With harmonic transition-state theory on rev-vdW-DF2, we obtain for the formation of 2 H* from surface-bound H2 on the (211) facet of Rh with 2.2 Cp rings per nm² already adsorbed (1.78 nm² cell) (remark: this method missed its lab check on clean surfaces' barriers; the layer rearranges into a higher form than its reference, and a lower one may exist; it may split as it lands) a log10 of the forward rate constant in s⁻¹ (200 °C) of 12.1, a log10 of the forward rate constant in s⁻¹ (300 °C) of 12.4 and a log10 of the forward rate constant in s⁻¹ (400 °C) of 12.6.
Calculations on gaseous Ti(GeH3)(NMe2)3⁺ (doublet, cation of: tris(dimethylamido)(germyl)titanium) with ωB97X-D3(BJ) yield a zero-point energy of 7.438 eV.
Calculations on an added Cu atom in TaB2 (tantalum diboride) in No. 191 (having taken the site of one B, which it pushed off) with r²SCAN yield a magnetic moment of Cu of 0 μB, a relaxation volume of 18.7 Å³ and a shortest Cu-B distance of 1.94 Å.
With PBEsol, we obtain for layered hexagonal (held flat) GaN with Be on 25% of the cation sites and Hf on 25% of the cation sites (stress-free, one quasi-random Ga24Be12Hf12N48 cell) (remark: not checked against measurements) a lattice constant a of 3.319 Å and a lattice constant c of 4.669 Å.
With r²SCAN with semicore states, we obtain for an O atom (bonded to 2 In and 1 Zn at 1.91 to 2.02 Å) in amorphous In-Ga-Zn-O (In:Ga:Zn = 5:1:3) (defect-free, quenched sample 5) (remark: such values missed their lab check; a learned potential made the glass) a quadrupole coupling C_Q of ¹⁷O of 5.70 MHz.
Calculations on the reaction Ir(C2H4)2(acac)* → Ir(C2H4)(acac)* + C2H4* on Ir(211) precovered with 4.4 Al per nm² (1.82 nm² cell, acac: acetylacetonate) with optB88-vdW//rev-vdW-DF2 (remark: the same calculation in rev-vdW-DF2 missed its lab check on clean surfaces' barriers; an adsorbed state may be short-lived; DFT didn't follow the whole path) yield an activation barrier from the adsorbed reactant of 0.62 eV.
Calculations on a surface O atom (bonded to Si, and to Ga of the adsorbate; 0.3 Å below the adsorbate-free surface's top heavy atom) beside the adsorbed product of the step O-Ga(NMe2)2* + H → O-Ga(NMe2)* + HNMe2 (earlier: Ga(NMe2)3 monomer binds at O-H and loses NMe2 as HNMe2) on α-cristobalite SiO2(101) with 4.9 Q³ silanols/nm² (coverage 0.61 per nm²) with r²SCAN ΔSCF on r²SCAN+rVV10 geometries (remark: its lab check passed, but had no case like this; the product may have lower forms) yield a core-level O 1s binding energy (from the vacuum level of the adsorbate-free surface, calibrated to one measured line) of 536.49 eV, a core-level O 1s binding-energy shift (relative to the substrate's own line) of -1.48 eV, an initial-state part of the O 1s shift (relative to the substrate's own line) of -0.83 eV and a final-state (screening) part of the O 1s shift (relative to the substrate's own line) of -0.65 eV.
Calculations on AlI3(ads) → AlI2(ads) + I(ads) on Al3Ta(110) (Al termination, Br precoverage 7.2 nm⁻²) (1.4 nm² cell) with harmonic transition-state theory on r²SCAN+rVV10//rev-vdW-DF2 (remark: the same calculation in rev-vdW-DF2 missed its lab check on clean surfaces' barriers; the layer has a lower arrangement that the search missed; the surface itself rearranges; counts from the reactant's rearranged layer; may include a further rebuilding of the surface; any barrier to entering the layer is left out; may be too fast, as any rise to the separated fragments isn't counted) yield a log10 of the reaction probability per collision from the gas (300 °C, if the layer doesn't block it) of -1.6.
With HSE06, we obtain for the F dopant at the O site of amorphous Ga-Zn-O with cation ratio Ga:Zn = 2:1 (at an O site originally bonded to Ga at 1.84 Å, Ga at 1.88 Å, Zn at 1.96 Å) (remark: a learned potential made the glass; not checked against measurements; one site in one model; includes a lasting rearrangement of the glass) a reaction energy of filling the O vacancy (negative if favourable) (from ½F2, charge 0 when empty and +1 when filled, Fermi level at the conduction band minimum) of -4.26 eV and a reaction energy of filling the O vacancy (negative if favourable) (from ½F2, charge +2 when empty and +1 when filled, Fermi level at the conduction band minimum) of -5.43 eV.
Calculations on aqueous [Pt(C6H5N3)(OH)4(H2O)] (octahedral, singlet, ligand bound by 1 ring N, protonated at ring N; ligand, in any protonation state: benzotriazole) with B3LYP-D4/C-PCM with no outer waters yield a bond length from Pt to the ligand's ring N of 2.053 Å, a shortest bond length from Pt to hydroxide of 1.964 Å, a longest bond length from Pt to hydroxide of 2.019 Å and a bond length from Pt to water of 2.111 Å.
With HISS, we obtain for the (H_i + O_i) complex in baddeleyite-type hafnium oxide (net spin 1 μB at charge 0 and 0 μB at charge -1) (remark: one charge is never the lowest (negative U); such values missed their lab check) a vertical emission energy if radiative (electron capture at charge 0) of 2.62 eV and a vertical photoionization energy (electron release from charge -1) of 6.10 eV.
Calculations on the ligand transfer F* + Al(CH3)3 → CH3* + AlF(CH3)2, which hands CH3 to a top Al atom (originally bonded to 3 O and 3 F; already with 1 CH3 in place of as many F) on fluorinated alpha-Al2O3(0001), 15.3 F/nm² (1.37 nm² cell) with HSE06-D3(BJ)//r²SCAN+rVV10 (remark: not checked against measurements) yield an adsorption energy before reaction (negative if bound) of -0.53 eV and a reaction energy (from the separated reactants to the separated products, in the surface's lowest form found) of 1.02 eV.
With detailed balance with unit sticking on rev-vdW-DF2, we obtain for CH3I adsorbed on Pt(111) (remark: this method missed its lab check on binding energies) a log10 of the desorption rate constant in s⁻¹ (200 °C) of 4.7, a log10 of the desorption rate constant in s⁻¹ (300 °C) of 6.5 and a log10 of the desorption rate constant in s⁻¹ (400 °C) of 7.7.
Calculations on Ru (ruthenium) in No. 225 (in shear on (111) along [-1-12], other stresses relaxed) with r²SCAN yield a strain normal to the plane (at 1.4% shear strain) of 0.0 %, a strain normal to the plane (at 3.5% shear strain) of 0.1 % and a strain normal to the plane (at 7% shear strain) of 0.2 %.
Calculations on the band of the symmetric Co-O stretch of O bonded to three Co (one mode per cell) at the reacting site after the step MoO2Cl2 → MoOCl2* + O* on pristine Co(0001) slab (0.8 nm² cell) with rev-vdW-DF2 (remark: such values missed their lab check in r2SCAN+rVV10; the product may have lower forms) yield a harmonic wavenumber of 546 cm-1.
With DD-r²SCAN, we obtain for the point defect O_i in β-gallium oxide (net spin 1 μB at charge +1 and 0 μB at charge 0) (remark: the host also self-traps holes; from an extrapolated curve; such barriers missed their lab check, and real ones can be far lower) a classical capture barrier from the configuration-coordinate curves (hole capture at charge 0) of 0.05 eV.
With HSE06-D3(BJ)//r²SCAN+rVV10, we obtain for the etch reaction SnF4(s) + CF3COOH(g) → SnF3(CF3COO)(g) + HF(g) of SnF4 in its bulk form in I4/mmm (remark: only r2SCAN+rVV10 has a lab check's verdict) an overall reaction energy per atom removed of 1.72 eV.
Calculations on an O atom (bonded to 2 In and 2 Zn; 3.40 Å from the defect) at an O vacancy holding one H (charge -1; as H on metal; the missing O was bonded to 2 In and 2 Zn; nearest metals Zn at 1.8 Å, In at 2.3 Å, In at 2.4 Å, Zn at 2.7 Å and Zn at 3.6 Å) in In-Zn-O in the amorphous phase (In:Zn at. ratio 1:5) with LAK on r²SCAN geometries (remark: such values missed their lab check; a learned potential made the glass; it may ionize in a larger cell; metals trap two of the electrons, and in HSE06 such forms are almost never as stable as charge +1) yield a quadrupole coupling C_Q of ¹⁷O of 2.71 MHz.
Calculations on the reaction Mg-O + HF → Mg-F + H-O of one molecule with one Mg-O bond in amorphous MgAl2O4 (at one 2.01 Å bond picked for a low transition state, with the attacked Mg bonded to 5 O, and the leaving O to 2 Al and 1 Mg at angles of 98° and 151° to the bond) with transition-state theory on r²SCAN+rVV10 (remark: not checked against measurements; a learned potential made the glass; other bonds change too; the search is unsure in glasses with a metal; the attacked bond doesn't fully break; no tunnelling or back reaction) yield a log10 of the rate per bond in s⁻¹ (in equilibrium with the gas at 1 bar, 400 °C) of 8.7 and a log10 of the rate per bond in s⁻¹ (in equilibrium with the gas at 1 bar, 900 °C) of 7.3.
Calculations on the gas-phase formation of RuOClF3 and BCl2F from RuOF4 and BCl3 via ligand exchange with ωB97X-D3(BJ) yield a Ru-Cl distance (new bond in the first product) of 2.20 Å, a Ru-Cl Mayer bond order (new bond in the first product) of 1.06, a Hirshfeld charge on the Ru in the first product of 0.91 e, a B-F distance (new bond in the second product) of 1.32 Å, a B-F Mayer bond order (new bond in the second product) of 1.27 and a Hirshfeld charge on the B in the second product of 0.25 e.
Calculations on the gas-phase protolysis Pt(MeCp)(CH3)3 + HBr → Pt(MeCp)(CH3)2Br + CH4 with ωB97X-D3(BJ) yield a Pt-C distance (reacting bond in the first reactant) of 2.05 Å, a Pt-C Mayer bond order (reacting bond in the first reactant) of 0.95, a Hirshfeld charge on the Pt in the first reactant of 0.49 e, a H-Br distance (reacting bond in the second reactant) of 1.42 Å and a H-Br Mayer bond order (reacting bond in the second reactant) of 0.99.
Calculations on a shorted capacitor of wurtzite Al0.67Sc0.33N (0001) between Mo(110) electrodes (8 cation planes thick, ordered alloy with zigzag chains of the rarer cation, bcc Mo strained to fit the film, single domain, with Ga in place of all the outermost cations at its top interface, polarized toward the top interface, at the interface that the polarization points away from) with r²SCAN+rVV10 (remark: not checked against measurements) yield an areal density of contacts from the film's N to the electrode's Mo of 20.5 per nm², a shortest length of contacts from the film's N to the electrode's Mo of 2.06 Å, a mean length of contacts from the film's N to the electrode's Mo of 2.34 Å, an areal density of contacts from the film's Al to the electrode's Mo of 13.3 per nm², a shortest length of contacts from the film's Al to the electrode's Mo of 2.66 Å and a mean length of contacts from the film's Al to the electrode's Mo of 2.92 Å.
With binary-encounter-Bethe (BEB) theory on Hartree-Fock orbitals with an ωB97M-V threshold, we obtain for gaseous SnH3(NHtBu) (name: (tert-butylamido)trihydridotin) (remark: this method missed its lab check) a peak total electron-impact ionization cross section of 17.8 Å².
With r²SCAN+rVV10//rev-vdW-DF2, we obtain for SiH3 adsorbed on Si-terminated PtSi(011) (axes b < a < c) precovered with 4.4 PF3 per nm² (1.58 nm² cell) (remark: the same calculation in rev-vdW-DF2 missed its lab check on clean surfaces; the layer rearranges into a lower form than its reference; an adsorbed state may be short-lived; the search may have missed a lower arrangement of the layer) a formation energy (against SiH4(g) and H2(g)) of -1.02 eV and a change in adsorption energy from the clean surface (positive if weaker) of 0.03 eV.